Task: estimate the r²SCAN result for Ba3Sr2PbO6 (C2) (on the lattice of Ba3Sr2CaO6) (remark: doubtful).
Answer: hole mass (harmonic mean over directions) 1.111 m_e